Calculated properties

crystal & symmetry & case & theory & remark & result \\
\hline
baddeleyite (zirconium(IV) oxide) & - & Si_Zr-Mg_Zr pair, charge -1, spin 1/2, about C1 symmetry, nucleus: O with 3 Zr at 2.06 to 2.18 Å, 2.51 Å from the atom with the most spin & PBEsol on HSE06 geometries & this charge is never the stable one & ¹⁷O Fermi contact term -12.4 MHz; ¹⁷O anisotropic HFCC A_aniso (A∥ = A_iso + 2A_aniso) -20.8 MHz; local spin population from Voronoi analysis 0.134 electrons \\
aqueous-phase [NbO(C3H2O4)(C3H3O4)(H2O)2] & - & distorted pentagonal bipyramidal, singlet, ligand bound by 4 carboxyl O, protonated at carboxyl O; ligand, in any protonation state: malonate & B3LYP-D4/C-PCM with no outer waters & - & shortest Nb–O(carboxyl) bond length 2.023 angstrom; longest Nb–O coordination bond length to a carboxyl donor atom 2.235 angstrom; r(Nb-oxo) 1.714 angstrom; length of the shortest Nb–OH₂ bond 2.218 angstrom; max. niobium–water bond length r(Nb–Ow) 2.364 angstrom \\
monoclinic HfO2(010) slab contacted on both sides by TiN(001) & - & O atom (bonded to 3 Hf at 2.10 to 2.45 Å and 1 La at 2.29 Å; bonded to the added La; 3.2 Å into the monoclinic HfO2(010) from the electrode's outer plane) at La on Ti's site (1.0 Å outside the electrode's outer plane) in a stack & r2SCAN ΔSCF & atoms' shifts narrowly missed their lab check; one small model of the interface; the stack has a lower, rebuilt form; includes a wider rearrangement of the stack; the shift's zero is unsure by a few tenths of an eV & O 1s binding energy minus its mean over atoms 3 to 5.5 Å from the metal in monoclinic HfO2(010) without the defect -0.53 eV \\
amorphous SiO_x (x = 1.75) in a supercell of composition Si40O70 & - & reaction Si-O + HCl → Si-Cl + H-O of one molecule with one Si-O bond, at one 1.63 Å bond picked as typical, with the attacked Si bonded to 4 O, and the leaving O to 2 Si at an angle of 137° to the bond, with the molecule beside it, before it reacts & r2SCAN+rVV10 & the glass is a bond-switching model & Bader charge on the attacked Si atom 3.26 e; Bader charge of the leaving oxygen -1.63 e; partial charge (Bader) on the molecule's Cl -0.32 e; Bader charge on the transferred H atom 0.33 e \\
polar orthorhombic (Pca21) ZrO2 with Ca on 3.12% of the cation sites and W on 3.12% of the cation sites & - & stress-free, one quasi-random Zr30CaWO64 cell, single domain, axis 1 the long one and 3 along the polarization as counted from fluorite & GGA-PBEsol & not checked against measurements & piezoelectric strain constant d33 -2.5 pm/V; piezoelectric strain constant d31 -3.8 pm/V; piezoelectric strain constant d32 -2.8 pm/V; piezoelectric strain constant d15 -3.6 pm/V; piezoelectric strain constant d24 9.9 pm/V; effective d33,f of a film clamped by its substrate, along c -4.62 pm/V \\
O vacancy with 2 La in place of 2 Hf beside it near the interface of orthorhombic HfO2(100) on amorphous SiO2 & - & 0.7 Å into the orthorhombic HfO2 from interface 1 & HSE06 hybrid DFT & one site in one model; this method missed its lab check & A_iso(139La) of the atom with the highest spin population, q = -1 216.2 MHz \\
amorphous In-Ga-Zn oxide (In:Ga:Zn = 1:4:1) & - & Ga atom (neighbours O at 1.84, 1.90, 1.96 and 1.96 Å; H at 1.70 Å; nearest metal Ga at 3.20 Å; 1.7 Å from the defect) at interstitial H (charge -1; as H on metal; nearest metals Ga at 1.7 Å, Ga at 1.8 Å, Ga at 2.7 Å, Ga at 2.9 Å and Zn at 3.2 Å) & HSE06 on r2SCAN geometries & such values missed their lab check; a learned potential made the glass; usually not the lowest form at this charge & gallium-71 quadrupolar coupling C_Q 15.6 MHz; η (EFG) 0.48 \\
m-hafnium(IV) oxide & - & La_Hf-C_O pair, charge -2, spin 1/2, on the O site with 4 Hf at a mean 2.20 Å, about C1 symmetry, nucleus: O with 3 Hf at 2.04 to 2.17 Å, 2.85 Å from the atom with the most spin & HSE06 hybrid DFT & - & atomic p spin population ρp (PAW sphere) 0.022 electrons \\
wurtzite gallium mononitride & - & Rh_Ga center, charge -1, spin 3/2, about C3v symmetry, nucleus: Ga with 4 N at 1.93 to 1.95 Å, 6.38 Å from the atom with the most spin, mean of 6 alike & r2SCAN on HSE06 geometries & the sign means little, as η is near 1 & CQ(⁶⁹Ga) -3.81 MHz \\
the aqueous cleavage of the Si-O bond of SiF3-OSiH3 (a cluster model of SiO2) by H3PO4 & - & 1 further explicit water, etchant at 1 mol/L, associative path & DLPNO-CCSD(T)/CBS//B3LYP-D4 plus ωB97M-V/SMD solvation & this method missed its lab check; in ωB97M-V/SMD it lies below a neighboring minimum, so is no barrier from that side & ΔG_TS1 relative to the sum of the isolated reactants (Si–O bond making, T = 25 °C) 31.3 kJ mol⁻¹; free energy of the H-transfer transition state TS3 relative to the isolated reactants at 25 °C 45.6 kJ mol⁻¹ \\
amorphous In-Ga-Zn oxide (In:Ga:Zn = 2:1:2) & - & Ga atom (neighbours O at 1.82, 1.83 and 1.86 Å; H at 1.63 Å; nearest metal Zn at 2.96 Å; 1.63 Å from the defect) at an O vacancy holding two H (charge 0; as two H on metals; the missing O was bonded to 1 In, 1 Ga and 1 Zn; nearest metals Ga at 1.7 Å, Zn at 2.1 Å, In at 2.2 Å, Zn at 3.4 Å and Ga at 3.5 Å) & r2SCAN meta-GGA & not checked against measurements; a learned potential made the glass; with the core hole its sign may differ & Ga 1s XPS binding energy shift (initial-state approximation) referenced to the mean of all Ga sites in the defect-free film 0.59 eV; initial-state gallium 1s core-electron binding energy minus that of the same atom without the defect 0.54 eV \\
wurtzite AlN & P63mc & C on N's site next to Hf on Al's site, charge +1, spin 1/2, about C3v symmetry, nucleus: Hf with 3 N at 2.02 to 2.03 Å and 1 C at 2.09 Å, part of the defect, 2.09 Å from the atom with the most spin & DD-PBE0 on HSE06 geometries & the isotropic part lacks core polarization & ¹⁷⁷Hf Fermi contact hyperfine interaction 366 MHz; dipolar ¹⁷⁷Hf hyperfine coupling constant T (A∥ = a_iso + 2T) 23.0 MHz \\
amorphous indium-zinc oxide (1:2 In:Zn) & - & O atom (bonded to 1 In and 4 Zn at 1.96 to 2.46 Å), defect-free, quenched sample 3 & HSE06 on r2SCAN geometries & such values missed their lab check; a learned potential made the glass & C_Q (e²qQ/h) of ¹⁷O 1.34 MHz \\
V_As defect in the interface region of Al2O3 on In0.5Ga0.5As(110) & - & 5.0 Å into the In0.5Ga0.5As from interface 1, the upper (110) face of In0.5Ga0.5As against Al2O3, at a site bonded to 2 Ga + 2 In & HSE06 hybrid DFT & one site in one model & net spin moment, q = +1 0.00 Bohr magnetons; smallest In-In interatomic distance across the vacant site (charge state +1) 3.14 angstrom \\
amorphous In-Ga-Zn oxide (In:Ga:Zn = 2:1:3) & - & O atom (bonded to 2 In and 2 Zn; 2.66 Å from the defect) at an O vacancy (charge +2; the missing O was bonded to 1 In and 3 Zn; nearest metals Zn at 1.9 Å, Zn at 2.1 Å, In at 2.5 Å, Zn at 2.6 Å and Zn at 3.1 Å) & HSE06 on r2SCAN geometries & such values missed their lab check; a learned potential made the glass & C_Q (e²qQ/h) of ¹⁷O -2.25 MHz \\
surface reaction TaF5* → TaF4* + F* on aluminum-terminated Al3Ta(110) precovered with 3.6 CH3CH(CH2)CH3/nm² & - & 1.4 nm² cell & RPBE//rev-vdW-DF2 & the layer rearranges into a higher form than its reference, and a lower one may exist; any barrier to entering the layer is left out & transition-state energy referenced to the vapour-phase reactant 1.01 eV \\
reaction Zr(N(CH3)2)3(Cp)* + H* → Zr(N(CH3)2)2(Cp)* + HN(CH3)2* on Si-terminated ZrSi2(021) (axes c < a < b) & - & - & r2SCAN+rVV10//rev-vdW-DF2 & the same calculation in rev-vdW-DF2 missed its lab check; the saddle is only one stage's, and another may be higher; DFT didn't follow the whole path & reaction barrier referenced to the separately adsorbed reactants 1.20 eV \\
gold dialuminide & Fm-3m & unsupported (111) film with a thickness of 0.35 nm, made, 3 atomic layers, both faces Al-terminated and cut 0.87 Å above the next Au layer, 300 K, current along [10-1] & r2SCAN meta-GGA & not checked against measurements & Sharvin conductance per unit width with EF shifted by -0.2 eV 4.63 G₀/nm; Sharvin conductance per unit width with EF shifted by -0.1 eV 4.62 G₀/nm; Sharvin conductance per unit width with EF shifted by +0.1 eV 4.53 G₀/nm; Sharvin conductance per unit width with EF shifted by +0.2 eV 4.05 G₀/nm \\
H3PO4 attack on a GaCl2(H2O)-NHGa(OH)2(H2O) cluster representing GaN with Ga–N bond rupture in aqueous medium & - & 3 further explicit waters, etchant at 1 mol/L, a path on which the metal first binds the new group & ωB97M-V/SMD//B3LYP-D4 & this method missed its lab check; the change with temperature is unreliable; the metal has fewer neighbors than in many solids, so may react far more easily than its film; the metal may hold too few waters; ωB97M-V's barriers on metals are below measured ones; forms with a further bridge, which can be much lower, were left out & ΔG‡(80 °C, largest rise from reactants or any earlier minimum) 58.8 kJ mol⁻¹; lg(k/s⁻¹) per bond from Eyring theory at 80 °C and c(etchant) = 1 mol/L 4.2; ΔG‡(160 °C, largest rise from reactants or any earlier minimum) 68.8 kJ mol⁻¹; lg(k/s⁻¹) per bond from Eyring theory at 160 °C and c(etchant) = 1 mol/L 4.7 \\
MoS2 monolayer on a polar CuInP2Se6 monolayer & - & 2×2 on 1×1 cells, the polar layer strained to fit, the polar layer's dipole towards MoS2, which lies on its side with the Cu & optB86b-vdW & not checked against measurements; sensitive to the choice of valence shells & interlayer BE 21.97 meV/Å²; van der Waals gap (distance between facing atomic planes) 3.280 angstrom \\
tantalum disilicide & P6_222 & vanadium diffusing by the vacancy mechanism, on Ta's site, paired with a vacancy of Ta & optB86b-vdW on r2SCAN geometries & not checked against measurements & solute–vacancy binding enthalpy at 0 K (positive when the pair is bound) 0.07 eV \\
second transition state in the aqueous cleavage of the Ge-O bond of Ge(GeH3)(OH)2-OGeH3 (a cluster model of germanium's native oxide) by acid hydrolysis with H3O⁺ & - & 3 further explicit waters, etchant at 1 mol/L, associative path; at this point: Ge-O breaks and H transfer & ωB97M-V/SMD//B3LYP-D4 & - & Wiberg index of the scissile Ge–O bond to the leaving group 0.24; intrinsic atomic orbital partial charge on the central germanium atom 1.32 e; charge of the departing O atom in the intrinsic atomic orbital basis -0.80 e \\
H interstitial in amorphous In-Ga-Zn-O (In:Ga:Zn = 5:1:3) & - & mean over samples, Fermi level at the conduction band minimum, against ½H2 & r2SCAN meta-GGA & a learned potential made the glass; the activation energy is too high, to judge by measurements & formation plus migration energy for long-range diffusion, from the lowest-energy site, charge state +1 -0.24 eV \\
zinc-blende ZnS & F-43m & Na on Zn's site next to a vacancy of S, in its lowest form at each charge & HSE06 hybrid DFT & not checked against measurements & defect relaxation volume in charge state +1 at EF = E_VBM 19.9 Å3; relaxation volume at charge +1, Fermi level at the bottom of the conduction band 30.1 Å3; linear strain dependence of the formation energy under in-plane biaxial tension on (001), defect charge +1, Fermi level pinned at the valence band edge -77 meV/%; minimum ∂E_form/∂ε over orientations, uniaxial tension along [110] with lateral relaxation, charge state +1, Fermi level at Ev -48 meV/%; maximum strain derivative of the defect formation energy over orientations, uniaxial tension along [110], charge state +1, Fermi level at the VBM -30 meV/% \\
gaseous RhH(PF3)3 & - & name: hydridotris(trifluorophosphine)rhodium & G0W0@ωB97X-D3(BJ)//ωB97X-D3(BJ) & not checked against measurements & binding energy of the occupied level numbered 7 from the HOMO, degenerate sets counted once 14.2 eV; binding energy of the occupied level numbered 8 from the HOMO, degenerate sets counted once 14.9 eV; binding energy of the occupied level numbered 9 from the HOMO, degenerate sets counted once 16.2 eV; binding energy of the occupied level numbered 10 from the HOMO, degenerate sets counted once 16.6 eV; binding energy of the occupied level numbered 11 from the HOMO, degenerate sets counted once 17.7 eV; binding energy of the occupied level numbered 12 from the HOMO, degenerate sets counted once 18.8 eV \\
OH-terminated amorphous InGaZnO4 (6.9 OH nm⁻²) & - & surface Ga atom (bonded to 3 O, and to N of the adsorbate; 0.9 Å below the adsorbate-free surface's top heavy atom) beside reacted Hf(NEtMe)4 (turned into C12H33HfN4 (with H from the slab, on Ga and O)), coverage 0.43 per nm² & HSE06 ΔSCF on r2SCAN+rVV10 geometries & its lab check passed, but had no case like this; one small patch, and a learned potential made the glass; the surface is metastable, as it has a lower form; its calibration, in a metal, may not carry over; other products may be lower & Ga 2p3/2 core ionization energy (relative to the vacuum level of the surface with no adsorbate, calibrated using one experimental peak) 1122.05 eV \\
intermediate in the aqueous cleavage of the Si-N bond of Si(NH2)3-NH2 (a cluster model of silicon nitride) by acid hydrolysis with H3O⁺ & - & no further explicit waters, etchant at 1 mol/L, associative path; at this point: adduct & ωB97M-V/SMD//B3LYP-D4 & - & Wiberg index of the scissile Si–N bond to the leaving group 0.44; intrinsic atomic orbital partial charge on the central silicon atom 1.74 e; charge of the departing N atom in the intrinsic atomic orbital basis -0.76 e; Wiberg bond index (WBI) for the new Si-O bond 0.68 \\
β-phase Si3N4 (0001) surface with areal densities of 6.0 NH2/nm² and 6.0 NH/nm² & - & band of the bend of CH bonded to two C and Ru (mixed with the C-C stretch of CH bonded to two C and Ru; the 2nd highest in wavenumber of 4 such; one mode per cell) at the reacting site after the step N-H* + Ru(EtCp)(dmpd) → N-Ru(EtCp)* + Hdmpd (dmpd = 2,4-dimethylpentadienyl), 1.5 nm² cell & GGA-PBEsol & such values missed their lab check in r2SCAN+rVV10; the product may have lower forms & harmonic vibrational wavenumber ν̃ 1205 cm-1 \\
amorphous phase of HfAl2O5 & - & one H2 molecule, at one cell's bottleneck, centred 1.61 Å from the nearest atom of the undisturbed glass, closest contact H to O 1.74 Å & r2SCAN on r2SCAN+rVV10 geometries & not checked against measurements; a learned potential made the glass; bonds of the glass change; for the intact gas, which may also react with the glass; one of the path's saddles is unconfirmed, so the barrier may be too low & overall permeation barrier along the optimal minimum-energy path (MEP) through the glass, referenced to the isolated gas species 2.37 eV; diffusion barrier (highest point on the lowest-barrier path through the glass, relative to the lowest-energy site) 2.01 eV \\
tantalum(III) nitride & P-62m & Au impurity, rich limits set by the pure elements or spontaneous vacancies, ignoring other compounds & r2SCAN meta-GGA & not checked against measurements; may not be converged with the cell's size; this route is in doubt & equilibrium activation energy for diffusion by the interstitial mechanism, relative to its most stable site (Ta-rich limit) 7.76 eV; equilibrium activation energy for diffusion by the interstitial mechanism, relative to its most stable site (N-rich limit) 10.46 eV \\
SiO2 on the polar planes of SiC (4H polytype) & - & Si atom (bonded to 3 O at 1.64 to 1.67 Å and 1 Si at 2.63 Å; 1.3 Å from the defect's centre; 3.6 Å into the amorphous SiO2 from the interface at the C face (000-1) of 4H-SiC) at an O vacancy (charge 0; 2.5 Å into the amorphous SiO2 from the interface at the C face (000-1) of 4H-SiC) in a stack & r2SCAN ΔSCF on HSE06 geometries & atoms' shifts narrowly missed their lab check; one small model of the interface; the frozen core made Si's shifts 12% too large in test molecules & XPS binding-energy shift of Si 2p from the same atom's defect-free value -0.90 eV \\
diamond(111), with one H on each top C atom, after replacing 13.7 H per nm² by F & - & reaction H(surface) + 1/2 F2(g) → F(surface) + 1/2 H2(g), 0.88 nm² cell & r2SCAN+rVV10 & this method missed its lab check on metals & mean energy change of the reaction on going from zero to this coverage -1.86 eV \\